amorphous In-Ga-O with In:Ga = 1:1, Ga atom (bonded to 4 O; 2.29 Å from the defect) at an O vacancy holding one H (charge -1; as H on metal; the missing O was bonded to 2 In and 1 Ga; nearest metals Ga at 1.5 Å, In at 1.8 Å, In at 2.3 Å, Ga at 3.0 Å and Ga at 3.3 Å)
functional: r2SCAN meta-GGA
remark: such values missed their lab check; a learned potential made the glass; it may ionize in a larger cell; metals trap two of the electrons, and in HSE06 such forms are almost never as stable as charge +1
⁷¹Ga quadrupolar coupling constant C_Q: 8.1 MHz
η (EFG): 0.47

amorphous Ga-Zn-O with Ga:Zn = 1:2, Ga atom (bonded to 4 O; 3.99 Å from the defect) at an O vacancy (charge +2; the missing O was bonded to 4 Zn; nearest metals Zn at 2.2 Å, Zn at 2.6 Å, Zn at 2.8 Å, Ga at 3.1 Å and Zn at 3.3 Å)
functional: LAK on r2SCAN geometries
remark: such values missed their lab check; a learned potential made the glass; includes a lasting rearrangement of the glass
⁷¹Ga quadrupolar coupling constant C_Q: 11.7 MHz

amorphous Ga-Zn-O with Ga:Zn = 2:1, Ga atom (bonded to 4 O; 3.17 Å from the defect) at an O vacancy with two H 3.4 and 5.8 Å away (charge +2; as one H on metal and a hydroxyl; the missing O was bonded to 2 Ga and 1 Zn; the metals nearest to the vacant site are Ga at 1.7 Å, Ga at 2.0 Å, Zn at 2.2 Å, Ga at 3.3 Å and Zn at 3.4 Å)
functional: r2SCAN meta-GGA
remark: such values missed their lab check; a learned potential made the glass; includes a lasting rearrangement of the glass
⁷¹Ga quadrupolar coupling constant C_Q: -11.6 MHz
η (EFG): 0.89

amorphous InGaZnO_x (In/Ga/Zn molar ratio 2/3/1), Ga atom (bonded to 4 O; to 5 O without the defect; 3.30 Å from the defect) at interstitial H (charge -1; as a hydroxyl; nearest metals Ga at 2.3 Å, Zn at 2.5 Å, In at 2.6 Å, Ga at 3.1 Å and In at 3.1 Å)
functional: LAK on r2SCAN geometries
remark: such values missed their lab check; a learned potential made the glass; metals trap two of the electrons, and in HSE06 such forms are almost never as stable as charge +1; includes a lasting rearrangement of the glass
⁷¹Ga quadrupolar coupling constant C_Q: 24.2 MHz